Computed values

| compound | symmetry | system | functional | remark | Q_eff for basal-plane diffusion via Ta vacancies at 300 °C, E_f + Em [eV] | effective activation energy for diffusion in the basal plane via the Si antisite-vacancy pair at 300 °C (formation + migration) [eV] | in-plane (⟂ c) effective diffusion activation energy at 300 °C, divacancy mechanism, including formation and migration terms [eV] | Q_eff (E_f + Em) for diffusion via Ta interstitials, ⊥ c, 300 °C [eV] |
|---|---|---|---|---|---|---|---|---|
| TaSi2 | P6222 | 0.2 at.% excess Si | RPBE + dilute-defect thermodynamics | the same calculation in r2SCAN missed its lab check on diffusion in compounds; a lower path may exist | 4.98 | 4.67 | 5.39 | 9.08 |